Computed values

β-MoGe2 (space group I4/mmm), +1% biaxial strain in the (001) plane
functional: PET-OMat-S (machine-learned potential)
lowest optical phonon at the zone centre (negative if imaginary): 163.2 cm⁻¹